Relaxed structures from a DFT study of K on Mg's site in MgZn7Se8 (F-43m)

They can include metastable forms and reference structures, such as a clean host or a free molecule. Learned potentials proposed many of the starting structures, and made any amorphous part.

A periodic cell (KMg3Se32Zn28, charge -1), relaxed in r2SCAN with forces of up to 0.10 eV/Å left:
64
Lattice="0 11.4043 0 -11.4043 0 0 0 0 11.4043" pbc="T T T"
Zn -5.697 0.006 -0.001
Zn -8.539 2.867 0.02
Zn -2.918 8.497 0.032
K -0.195 11.224 0.059
Se -4.266 1.44 1.423
Se -1.429 4.289 1.419
Se -9.97 7.143 1.419
Se -7.11 9.972 1.425
Se -7.155 4.261 1.475
Se -4.317 7.086 1.474
Se -9.828 1.572 1.561
Se -1.783 9.63 1.799
Zn -11.375 2.87 2.849
Zn -5.697 2.862 2.843
Zn -8.555 5.72 2.847
Zn -8.529 0.028 2.853
Zn -2.906 0.011 2.917
Zn -2.846 5.708 2.858
Zn 0 8.501 2.912
Zn -5.688 8.554 2.868
Se -9.927 4.264 4.249
Se -1.421 1.443 4.273
Se -7.143 1.484 4.252
Se -4.278 4.284 4.271
Se -7.129 7.135 4.276
Se -1.462 7.1 4.311
Se -4.303 9.948 4.314
Se -9.968 9.985 4.269
Mg -5.733 0.022 5.71
Zn -0.004 0 5.696
Zn -8.553 2.859 5.701
Zn -2.843 2.871 5.694
Mg -11.388 5.673 5.709
Zn -5.709 5.704 5.696
Zn -8.552 8.562 5.7
Zn -2.85 8.557 5.7
Se -9.971 1.435 7.116
Se -4.274 1.486 7.112
Se -7.128 4.286 7.123
Se -1.472 4.28 7.138
Se -9.929 7.133 7.119
Se -4.28 7.135 7.115
Se -7.134 9.938 7.131
Se -1.425 9.985 7.125
Zn -2.88 0.04 8.515
Zn -5.692 2.869 8.543
Zn -0.006 2.886 8.519
Zn -2.847 5.731 8.546
Zn -11.37 8.536 8.518
Zn -5.692 8.566 8.542
Zn -8.519 11.402 8.521
Zn -8.554 5.713 8.55
Se -1.622 1.65 9.76
Se -9.761 9.792 9.767
Se -4.267 4.293 9.921
Se -7.119 7.137 9.921
Se -7.114 1.443 9.965
Se -9.971 4.288 9.972
Se -1.426 7.154 9.977
Se -4.262 9.984 9.974
Zn -2.876 2.892 11.371
Mg -5.734 5.674 11.395
Zn -0.005 5.714 11.4
Zn -8.514 8.534 11.372

A periodic cell (KMg3Se32Zn28, charge +1), relaxed in r2SCAN with forces of up to 0.15 eV/Å left:
64
Lattice="0 11.4043 0 -11.4043 0 0 0 0 11.4043" pbc="T T T"
Zn -5.598 0.033 0.027
Zn -2.902 2.893 0.005
Zn -11.298 5.73 0.01
Mg -5.809 5.695 0.015
Zn -2.962 8.574 0.239
Zn -8.31 8.556 0.257
Se -9.784 0.801 0.792
Se -1.426 4.344 1.401
Se -4.258 1.49 1.49
Se -7.249 4.191 1.459
Se -4.314 7.077 1.523
Se -9.966 7.205 1.456
Se -6.842 9.952 1.575
Se -1.52 9.961 1.585
Zn -8.496 11.327 2.714
Zn -8.564 5.731 2.823
Zn -2.893 0 2.892
Zn -5.74 2.871 2.878
Zn -2.861 5.711 2.89
Zn -0.078 8.584 2.895
Zn -5.597 8.487 3.028
Zn -0.372 3.117 3.13
Se -7.258 1.459 4.185
Se -9.924 4.186 4.185
Se -9.964 10.014 4.237
Se -4.3 4.296 4.294
Se -7.162 7.12 4.32
Se -1.466 7.147 4.3
Se -4.24 9.974 4.349
Se -1.432 1.396 4.354
Zn -11.298 -0.001 5.736
Mg -5.806 0.019 5.681
Zn -8.567 2.82 5.735
Zn -2.858 2.897 5.723
Mg -11.346 5.665 5.655
Zn -5.716 5.724 5.729
Zn -8.564 8.634 5.671
Zn -2.882 8.551 5.727
Se -4.317 1.526 7.073
Se -7.167 4.322 7.12
Se -1.463 4.312 7.147
Se -9.899 7.144 7.135
Se -1.452 10.027 7.11
Se -9.97 1.457 7.206
Se -4.303 7.157 7.159
Se -7.198 9.964 7.215
Zn -0.461 8.04 8.051
Zn -5.601 3.027 8.485
Zn -2.979 0.236 8.577
Zn -8.312 0.25 8.556
Zn -0.081 2.896 8.585
Zn -8.574 5.672 8.631
Zn -2.885 5.721 8.562
Zn -5.687 8.598 8.6
Se -6.845 1.578 9.946
Se -1.537 1.596 9.953
Se -9.969 4.241 10.013
Se -4.251 4.351 9.977
Se -1.455 7.108 10.038
Se -7.205 7.221 9.956
Se -4.216 9.995 9.993
K -0.702 10.189 10.176
Se -9.269 10.53 10.531
Zn -8.486 2.723 11.332

A periodic cell (KMg3Se32Zn28, charge +3), relaxed in r2SCAN with forces of up to 0.19 eV/Å left:
64
Lattice="0 11.4043 0 -11.4043 0 0 0 0 11.4043" pbc="T T T"
Zn -5.566 0.031 0.007
Zn -11.291 5.691 0.016
Zn -8.316 8.676 0.04
Se -9.858 0.79 0.81
Se -9.775 7.122 1.338
Se -7.228 4.069 1.419
Se -1.431 4.338 1.373
Se -4.097 1.381 1.45
Se -4.52 6.974 1.481
Se -6.875 9.972 1.467
Se -1.73 9.05 2.407
Zn -3.025 5.585 2.75
Zn -8.426 11.379 2.672
Zn -5.649 2.799 2.808
Zn -8.435 5.657 2.799
Zn -10.802 8.65 2.798
Zn -5.707 8.505 2.971
Zn -0.345 3.136 3.097
Zn -3.016 11.402 3.16
Se -7.243 1.517 4.133
Se -1.785 7.375 4.088
Se -9.942 4.272 4.159
Se -1.379 1.377 4.312
Se -4.298 4.24 4.284
Se -7.142 7.089 4.33
Se -9.781 10.09 4.328
Se -4.458 9.992 4.427
Mg -11.28 5.868 5.562
Zn -11.274 0.035 5.745
Zn -8.561 2.882 5.677
Zn -2.819 2.886 5.707
Zn -5.696 5.689 5.732
Mg -5.903 0.148 5.77
Zn -8.439 8.616 5.753
Zn -3.036 8.711 5.87
Se -1.415 4.439 6.978
Se -9.932 1.502 7.144
Se -4.246 1.522 7.091
Se -7.161 4.317 7.112
Se -1.416 10.075 7.115
Se -4.287 7.13 7.173
Se -9.937 7.266 7.163
Se -7.178 10 7.285
Zn -0.32 8.339 8.292
Zn -0.007 3.016 8.434
Zn -2.823 0.21 8.533
Zn -5.599 2.987 8.469
Zn -2.818 5.702 8.526
Zn -8.408 0.225 8.602
Zn -8.58 5.718 8.554
Zn -5.656 8.601 8.58
Se -1.402 1.654 9.804
Se -6.863 1.516 9.939
Se -4.205 4.323 9.933
Se -7.189 7.231 9.882
Se -9.944 4.277 9.967
Se -4.148 9.99 9.991
Se -1.398 7.138 10.057
Se -9.634 10.515 10.45
Zn -8.524 2.695 11.262
Zn -2.813 2.853 11.302
Mg -5.914 5.576 11.296
Zn -3.228 8.152 11.319
K -1.137 10.543 11.315

A periodic cell (KMg3Se32Zn28, atomic moments summing to 0.7 μB), relaxed in r2SCAN with forces of up to 0.11 eV/Å left:
64
Lattice="0 11.4043 0 -11.4043 0 0 0 0 11.4043" pbc="T T T"
Zn -5.712 0.002 0.031
Zn -0.009 5.702 0.031
Zn -8.598 2.811 0.083
Zn -2.962 2.957 0.147
Mg -5.712 5.699 0.081
Zn -8.446 8.442 0.146
Zn -2.824 8.587 0.103
Se -10.006 1.402 1.416
Se -4.301 1.424 1.484
Se -7.177 4.23 1.482
Se -1.427 4.3 1.484
Se -9.984 7.106 1.484
Se -4.243 7.165 1.486
Se -7.107 9.982 1.483
Se -1.449 9.961 1.503
Zn -8.634 0.027 2.827
Zn -11.38 2.775 2.827
Zn -5.738 2.85 2.89
Zn -8.557 5.669 2.89
Zn -2.856 5.733 2.895
Zn -5.673 8.553 2.895
Zn -0.031 8.595 2.867
Zn -2.814 11.377 2.869
Se -7.224 1.462 4.237
Se -9.949 4.187 4.238
Se -1.429 1.433 4.318
Se -4.3 4.298 4.283
Se -7.114 7.113 4.281
Se -1.471 7.201 4.267
Se -4.208 9.939 4.269
Se -9.979 9.981 4.319
Mg -5.716 0.012 5.615
Mg -11.399 5.695 5.615
Zn -8.583 2.829 5.743
Zn -2.867 2.883 5.698
Zn -5.708 5.707 5.738
Zn -8.529 8.544 5.701
Zn -0.011 11.401 5.738
Zn -2.824 8.584 5.764
Se -4.333 1.499 7.09
Se -7.143 4.268 7.138
Se -1.484 4.335 7.103
Se -9.911 7.076 7.092
Se -4.264 7.144 7.146
Se -7.075 9.926 7.104
Se -10 1.413 7.211
Se -1.405 10.006 7.236
Zn -2.99 0.046 8.518
Zn -0.031 2.969 8.519
Zn -11.358 8.425 8.519
Zn -8.443 11.381 8.518
Zn -5.736 2.856 8.578
Zn -8.556 5.671 8.58
Zn -2.853 5.734 8.583
Zn -5.673 8.557 8.581
Se -1.874 1.885 9.688
Se -9.521 9.537 9.693
Se -4.306 4.308 9.947
Se -7.099 7.102 9.942
Se -7.134 1.426 10.007
Se -9.987 4.276 10.011
Se -1.422 7.142 10.014
Se -4.272 9.989 10.017
K -0.089 11.327 10.627

A periodic cell (KMg3Se32Zn28, charge +2, atomic moments summing to 0.7 μB), relaxed in r2SCAN with forces of up to 0.10 eV/Å left:
64
Lattice="0 11.4043 0 -11.4043 0 0 0 0 11.4043" pbc="T T T"
Zn -5.595 0.036 0.033
Zn -2.908 2.901 0.047
Zn -11.306 5.736 0.013
Mg -5.805 5.697 0.018
Zn -2.948 8.573 0.247
Zn -8.331 8.539 0.258
Se -9.783 0.803 0.784
Se -1.424 4.346 1.405
Se -4.258 1.479 1.496
Se -7.249 4.185 1.456
Se -4.311 7.086 1.523
Se -9.98 7.201 1.465
Se -6.853 9.948 1.563
Se -1.501 9.976 1.588
Zn -8.562 5.73 2.825
Zn -8.493 11.298 2.756
Zn -5.738 2.869 2.88
Zn -2.864 5.715 2.894
Zn -0.082 8.58 2.905
Zn -2.894 11.395 2.901
Zn -5.602 8.487 3.029
Zn -0.369 3.107 3.128
Se -7.255 1.456 4.184
Se -9.917 4.176 4.175
Se -9.971 10.005 4.247
Se -4.301 4.296 4.293
Se -7.162 7.118 4.317
Se -1.464 7.139 4.303
Se -1.436 1.391 4.35
Se -4.244 9.968 4.35
Zn -11.307 0.002 5.733
Mg -5.802 0.01 5.694
Zn -8.562 2.822 5.734
Zn -2.855 2.893 5.713
Mg -11.329 5.659 5.652
Zn -5.714 5.722 5.731
Zn -2.884 8.539 5.721
Zn -8.559 8.624 5.676
Se -4.309 1.532 7.082
Se -7.163 4.319 7.12
Se -1.467 4.312 7.145
Se -9.897 7.147 7.136
Se -1.455 10.022 7.103
Se -9.973 1.455 7.195
Se -4.303 7.154 7.163
Se -7.204 9.961 7.224
Zn -0.458 8.039 8.054
Zn -2.982 0.171 8.543
Zn -8.318 0.255 8.544
Zn -5.601 3.028 8.492
Zn -0.035 2.917 8.563
Zn -8.564 5.682 8.621
Zn -2.879 5.725 8.568
Zn -5.688 8.593 8.604
Se -6.852 1.57 9.945
Se -1.573 1.654 9.895
Se -9.968 4.261 10.007
Se -4.237 4.342 9.979
Se -1.456 7.121 10.041
Se -7.206 7.222 9.961
Se -4.216 9.993 10.001
K -0.721 10.219 10.167
Se -9.276 10.551 10.546
Zn -8.489 2.756 11.306

A periodic cell (KMg3Se32Zn28, charge +1), relaxed in r2SCAN with forces of up to 0.11 eV/Å left:
64
Lattice="0 11.4043 0 -11.4043 0 0 0 0 11.4043" pbc="T T T"
Zn -8.602 2.924 0.097
Mg -5.547 5.664 0.07
Zn -2.865 8.683 0.106
Se -7.296 10.033 1.309
Se -1.354 10.091 1.328
Se -4.323 1.451 1.391
Se -1.478 4.336 1.435
Se -10.033 7.162 1.39
Se -7.151 4.327 1.465
Se -4.238 7.246 1.501
Se -9.963 1.73 1.677
Zn -2.784 0.041 2.726
Zn -5.705 2.897 2.825
Zn -8.593 5.744 2.836
Zn -5.788 8.648 2.754
Zn -0.091 8.678 2.785
Zn -8.61 0.148 2.884
Zn -2.847 5.778 2.883
Zn -0.075 3.038 2.985
Se -4.258 10.016 4.08
Se -7.111 7.162 4.204
Se -1.439 7.259 4.249
Se -7.153 1.542 4.253
Se -1.472 1.494 4.284
Se -4.273 4.324 4.257
Se -9.99 10.029 4.259
Se -9.978 4.455 4.387
Zn -8.382 8.723 5.535
Mg -5.545 0.147 5.58
Zn -2.972 8.603 5.579
Zn -0.024 0.052 5.655
Zn -8.596 2.9 5.681
Zn -2.844 2.946 5.716
Zn -5.705 5.731 5.663
Mg -0.06 5.909 5.838
Se -6.928 9.999 7.003
Se -1.619 10.108 7.012
Se -10.026 1.46 7.104
Se -7.118 4.283 7.09
Se -4.272 7.143 7.07
Se -4.246 1.573 7.172
Se -1.434 4.316 7.188
Se -9.61 7.372 7.294
Zn -8.396 0.043 8.19
Zn -2.972 5.644 8.527
Zn -5.59 8.601 8.524
Zn -2.889 0.173 8.617
Zn -5.797 2.824 8.574
Zn -0.088 2.856 8.62
Zn -0.692 8.672 8.615
Zn -8.397 5.6 8.659
Se -9.743 9.082 9.003
Se -4.265 4.156 9.942
Se -6.933 7.081 9.914
Se -7.288 1.379 9.964
Se -1.377 1.404 10.01
Se -9.984 4.316 9.975
Se -1.616 7.063 10.038
Se -4.274 10.043 9.979
K -10.345 11.121 11.031
Zn -5.746 0.027 11.371
Zn -2.803 2.789 11.38
Zn -0.033 5.694 11.401
Zn -8.391 8.239 11.392

A periodic cell (KMg3Se32Zn28, charge -1), relaxed in r2SCAN with forces of up to 0.11 eV/Å left:
64
Lattice="0 11.4043 0 -11.4043 0 0 0 0 11.4043" pbc="T T T"
Zn -8.514 2.887 0.025
Zn 0 5.7 0
Zn -2.881 8.516 0.019
Zn -5.701 11.401 -0.001
Se -4.273 1.431 1.425
Se -1.428 4.272 1.425
Se -9.967 7.126 1.426
Se -7.128 9.973 1.425
Se -7.113 4.286 1.467
Se -4.275 7.126 1.471
Se -9.758 1.643 1.647
Se -1.634 9.767 1.634
Zn -2.85 5.699 2.849
Zn -5.703 8.55 2.849
Zn -8.514 0.02 2.889
Zn -11.383 2.884 2.892
Zn -5.699 2.851 2.851
Zn -8.549 5.699 2.851
Zn -0.019 8.517 2.882
Zn -2.885 11.378 2.882
Se -1.428 1.429 4.273
Se -7.119 1.474 4.28
Se -9.929 4.282 4.281
Se -4.271 4.279 4.271
Se -7.123 7.129 4.271
Se -1.472 7.126 4.275
Se -4.276 9.927 4.275
Se -9.968 9.975 4.271
Zn -8.553 2.848 5.705
Zn -2.851 2.85 5.7
Mg -11.402 5.708 5.694
Zn -5.7 5.701 5.699
Zn -8.549 8.55 5.699
Zn -2.85 8.551 5.702
Mg -5.696 11.403 5.694
Zn 0.001 11.402 5.701
Se -9.971 1.428 7.128
Se -4.283 1.473 7.118
Se -7.124 4.275 7.122
Se -1.468 4.286 7.114
Se -9.925 7.118 7.12
Se -4.272 7.128 7.122
Se -7.115 9.931 7.116
Se -1.426 9.973 7.127
Zn -2.891 0.018 8.513
Zn -0.023 2.885 8.514
Zn -2.853 5.698 8.549
Zn -11.378 8.509 8.516
Zn -5.698 8.549 8.55
Zn -8.517 11.372 8.517
Zn -5.709 2.846 8.551
Zn -8.551 5.691 8.551
Se -1.651 1.644 9.754
Se -9.768 9.76 9.767
Se -4.285 4.281 9.927
Se -7.121 7.119 9.926
Se -7.13 1.427 9.972
Se -9.972 4.272 9.973
Se -1.427 7.126 9.967
Se -4.271 9.973 9.97
K -11.397 0.023 11.393
Zn -2.893 2.887 11.379
Mg -5.696 5.708 11.401
Zn -8.517 8.511 11.378

A periodic cell (KMg3Se32Zn28, charge -1), relaxed in r2SCAN with forces of up to 0.11 eV/Å left:
64
Lattice="0 11.4043 0 -11.4043 0 0 0 0 11.4043" pbc="T T T"
Zn -8.57 2.853 0.038
Zn -2.889 2.885 0.007
Mg -5.664 5.654 0.022
Zn -0.02 5.686 0.003
Zn -8.478 8.45 0.005
Zn -2.881 8.553 0.039
Zn -5.725 11.384 0.003
Se -4.298 1.428 1.428
Se -1.441 4.281 1.45
Se -9.994 7.124 1.428
Se -7.151 9.97 1.437
Se -7.154 4.254 1.465
Se -4.27 7.14 1.474
Se -9.873 1.555 1.57
Se -1.576 9.847 1.578
Zn -8.576 5.689 2.845
Zn -8.573 0.03 2.876
Zn -5.728 2.842 2.853
Zn -0.007 2.834 2.873
Zn -2.875 5.702 2.87
Zn -5.727 8.537 2.857
Zn -0.038 8.549 2.88
Zn -2.876 11.386 2.864
Se -9.935 4.226 4.242
Se -4.251 9.912 4.243
Se -1.45 1.421 4.296
Se -7.162 1.47 4.264
Se -4.291 4.263 4.276
Se -7.14 7.105 4.267
Se -1.485 7.145 4.266
Se -9.977 9.968 4.295
Mg -5.662 0.015 5.637
Mg -0.019 5.655 5.638
Zn -8.576 2.835 5.723
Zn -2.874 2.847 5.719
Zn -5.721 5.68 5.697
Zn -8.555 8.527 5.715
Zn -2.864 8.548 5.728
Zn -0.017 11.384 5.713
Se -7.058 9.924 7.049
Se -9.991 1.413 7.144
Se -4.289 1.467 7.137
Se -7.138 4.262 7.124
Se -1.484 4.278 7.124
Se -9.944 7.049 7.067
Se -4.29 7.112 7.117
Se -1.435 9.97 7.153
Zn -2.893 0.036 8.549
Zn -0.045 2.888 8.535
Zn -11.397 8.45 8.48
Zn -5.722 8.53 8.549
Zn -8.465 11.369 8.456
Zn -5.733 2.836 8.559
Zn -8.563 5.683 8.557
Zn -2.871 5.701 8.552
Se -9.531 9.521 9.542
Se -1.635 1.635 9.812
Se -4.27 4.247 9.919
Se -7.077 7.051 9.937
Se -7.152 1.412 9.976
Se -9.988 4.272 9.98
Se -1.44 7.128 9.978
Se -4.296 9.972 9.968
K -11.221 11.202 11.092

A periodic cell (KMg7Se64Zn56, charge -1), relaxed in r2SCAN:
128
Lattice="-11.4043 0 11.4043 0 11.4043 11.4043 -11.4043 11.4043 0" pbc="T T T"
Mg -5.699 5.7 0.021
Zn -5.692 2.849 2.844
Zn -8.555 5.713 2.843
Zn -11.413 8.488 2.924
Se -4.272 4.277 4.277
Se -7.123 7.129 4.277
Se -9.972 9.972 4.273
Se -12.832 12.833 4.272
Mg -5.723 0.025 5.728
Zn -8.553 2.849 5.703
Mg -11.373 5.676 5.728
Zn -5.699 5.705 5.704
Mg -0.017 5.687 5.691
Zn -8.554 8.562 5.699
Zn -11.407 11.401 5.687
Mg -5.712 11.383 5.691
Zn -14.245 14.255 5.699
Se -7.124 4.276 7.129
Se -4.272 7.129 7.13
Se -12.833 9.971 7.12
Se -9.976 12.829 7.123
Se -9.933 7.165 7.165
Se -7.159 9.938 7.168
Se -15.64 12.871 7.163
Se -12.868 15.647 7.169
Zn -11.406 8.553 8.55
Zn -14.254 11.4 8.549
Zn -8.553 5.703 8.561
Zn -5.69 8.563 8.563
Zn -8.546 11.413 8.551
Zn -17.103 14.254 8.559
Zn -11.396 14.26 8.552
Zn -14.244 17.121 8.563
Se -7.156 7.165 9.942
Se -9.938 9.944 9.945
Se -12.86 12.864 9.946
Se -15.638 15.648 9.94
Se -9.968 4.275 9.973
Se -12.829 7.121 9.975
Se -15.683 9.973 9.973
Se -4.261 9.975 9.982
Se -18.527 12.835 9.971
Se -7.116 12.829 9.981
Se -9.975 15.688 9.979
Se -12.829 18.548 9.982
Zn -11.403 5.686 11.402
Mg -5.731 5.668 11.385
Zn -14.255 8.552 11.398
Zn -8.544 8.552 11.413
Zn -17.118 11.403 11.401
Mg -11.4 11.403 11.405
Zn -5.683 11.402 11.411
Zn -19.948 14.26 11.427
Zn -14.254 14.262 11.412
Zn -8.547 14.261 11.398
Zn -11.406 17.126 11.408
Zn -14.319 19.896 11.441
K -11.586 22.63 11.45
Se -12.832 4.271 12.833
Se -9.974 7.121 12.832
Se -18.531 9.971 12.831
Se -7.116 9.972 12.839
Se -15.684 12.83 12.831
Se -4.263 12.833 12.835
Se -12.831 15.689 12.836
Se -9.971 18.542 12.833
Se -15.642 7.163 12.868
Se -12.862 9.943 12.866
Se -9.94 12.864 12.864
Se -7.162 15.645 12.871
Se -18.553 15.656 12.874
Se -15.724 18.486 12.874
Se -21.238 12.972 12.96
Se -13.166 21.042 13.189
Zn -14.245 5.7 14.249
Zn -17.106 8.561 14.248
Zn -11.396 8.552 14.259
Zn -19.945 11.438 14.256
Zn -14.255 11.413 14.259
Zn -8.546 11.4 14.259
Zn -22.77 14.265 14.257
Zn -17.113 14.26 14.264
Zn -11.407 14.261 14.258
Zn -19.95 17.099 14.263
Zn -14.266 17.114 14.273
Zn -17.097 19.943 14.273
Zn -14.318 22.795 14.327
Se -12.865 7.163 15.647
Se -15.64 9.939 15.645
Se -7.158 12.871 15.643
Se -9.932 15.646 15.641
Se -9.972 9.975 15.687
Se -12.828 12.832 15.688
Se -18.542 12.863 15.671
Se -21.343 15.667 15.67
Se -15.686 15.673 15.685
Se -18.535 18.522 15.685
Se -12.866 18.487 15.724
Se -15.721 21.341 15.723
Zn -14.244 8.562 17.113
Zn -11.401 11.405 17.123
Zn -19.949 14.26 17.098
Zn -14.265 14.263 17.114
Zn -17.107 17.104 17.107
Zn -19.95 19.945 17.113
Zn -14.266 19.943 17.096
Se -12.829 9.975 18.541
Se -9.967 12.835 18.532
Se -15.696 12.866 18.519
Se -18.533 15.676 18.528
Se -12.874 15.673 18.536
Se -21.345 18.516 18.52
Se -15.683 18.525 18.532
Se -18.537 21.334 18.536
Zn -14.282 11.447 19.923
Zn -17.101 14.264 19.946
Zn -11.413 14.289 19.927
Zn -19.948 17.112 19.946
Zn -14.263 17.101 19.948
Zn -22.763 19.934 19.926
Zn -17.112 19.947 19.947
Zn -19.921 22.796 19.927
Se -13.024 13.051 21.17
Se -21.162 21.192 21.176
Se -15.69 15.686 21.338
Se -18.523 18.519 21.34
Zn -14.281 14.295 22.773
Zn -19.916 19.931 22.773

A periodic cell (KMg7Se64Zn56, charge +1), relaxed in r2SCAN:
128
Lattice="-11.4043 0 11.4043 0 11.4043 11.4043 -11.4043 11.4043 0" pbc="T T T"
Mg -5.537 5.58 0.075
Zn -5.686 2.849 2.84
Zn -5.816 8.564 2.787
Zn -14.149 11.41 2.754
Zn -2.866 5.722 2.875
Zn -8.636 11.511 2.892
Zn -0.027 3.009 3.003
Se -7.182 7.125 4.249
Se -4.293 4.288 4.284
Se -10.009 9.986 4.259
Se -12.849 12.873 4.3
Mg -5.538 0.075 5.575
Zn -3.016 8.542 5.621
Zn -2.864 2.882 5.713
Zn -5.761 5.688 5.681
Zn -8.592 8.568 5.692
Zn -11.425 11.421 5.687
Mg -5.724 11.408 5.717
Zn -8.573 14.261 5.705
Mg -0.077 5.856 5.852
Se -7.181 4.252 7.121
Se -4.358 7.12 7.117
Se -12.835 9.982 7.117
Se -9.99 12.836 7.125
Se -9.963 7.163 7.158
Se -7.188 9.946 7.155
Se -15.648 12.901 7.188
Se -12.882 15.681 7.204
Zn -3.018 5.629 8.537
Zn -16.947 8.537 8.531
Zn -11.418 8.558 8.549
Zn -14.239 11.423 8.534
Zn -11.405 14.25 8.548
Zn -5.813 2.793 8.556
Zn -14.22 5.665 8.553
Zn -8.592 5.699 8.558
Zn -5.739 8.58 8.576
Zn -0.72 8.65 8.639
Zn -8.567 11.407 8.551
Zn -2.897 11.535 8.636
Zn -5.674 14.236 8.578
Zn -8.351 16.956 8.663
Se -7.185 7.155 9.943
Se -9.955 9.946 9.944
Se -12.859 12.869 9.942
Se -10.009 4.266 9.981
Se -12.835 7.125 9.979
Se -15.649 9.998 9.988
Se -4.292 9.99 9.985
Se -18.69 12.737 9.976
Se -7.132 12.827 9.977
Se -15.757 15.573 9.955
Se -9.959 15.671 9.976
Se -13.038 18.425 10.053
K -21.773 11.02 11.028
Zn -14.147 2.762 11.402
Zn -11.424 5.695 11.415
Mg -5.723 5.718 11.406
Zn -14.243 8.549 11.411
Zn -8.562 8.556 11.4
Zn -17.151 11.377 11.369
Mg -11.407 11.399 11.396
Zn -5.698 11.421 11.414
Zn -14.288 14.229 11.383
Zn -8.535 14.234 11.419
Zn -11.413 17.072 11.386
Zn -8.361 19.593 11.432
Zn -8.636 2.9 11.506
Zn -2.9 8.639 11.523
Se -18.689 9.983 12.735
Se -12.769 21.435 12.734
Se -9.987 7.129 12.833
Se -7.128 9.979 12.825
Se -15.733 12.805 12.799
Se -4.262 12.834 12.83
Se -12.853 15.653 12.796
Se -10.024 18.517 12.801
Se -12.851 4.305 12.87
Se -15.648 7.197 12.897
Se -12.863 9.948 12.866
Se -9.949 12.855 12.851
Se -7.157 15.641 12.864
Se -18.561 15.672 12.881
Se -15.664 18.551 12.873
Se -21.391 13.062 13.056
Zn -11.402 8.558 14.242
Zn -5.672 8.582 14.234
Zn -14.295 11.392 14.223
Zn -8.53 11.427 14.227
Zn -11.432 14.231 14.224
Zn -14.245 17.109 14.241
Zn -8.579 17.083 14.239
Zn -11.497 20.04 14.21
Zn -8.572 5.711 14.258
Zn -17.12 14.255 14.252
Se -15.758 9.959 15.571
Se -12.858 12.804 15.647
Se -7.152 12.868 15.636
Se -9.971 15.617 15.615
Se -18.471 18.511 15.642
Se -12.837 18.552 15.616
Se -15.559 21.357 15.565
Se -12.88 7.209 15.676
Se -9.957 9.982 15.665
Se -18.561 12.884 15.671
Se -15.657 15.661 15.653
Se -21.357 15.833 15.83
Zn -8.355 8.667 16.948
Zn -11.413 11.397 17.06
Zn -8.576 14.244 17.075
Zn -14.249 14.252 17.102
Zn -17.053 17.095 17.089
Mg -11.393 17.099 17.092
Zn -14.221 19.962 17.057
Se -13.039 10.061 18.415
Se -18.319 21.344 18.436
Se -10.027 12.807 18.512
Se -15.664 12.877 18.545
Se -18.472 15.642 18.508
Se -12.837 15.624 18.546
Se -15.608 18.5 18.495
Se -20.987 18.705 18.705
Zn -8.364 11.438 19.585
Zn -11.501 14.219 20.035
Se -21.165 20.397 20.395
Se -18.316 18.439 21.343
Se -12.762 12.737 21.438
Se -15.559 15.572 21.353
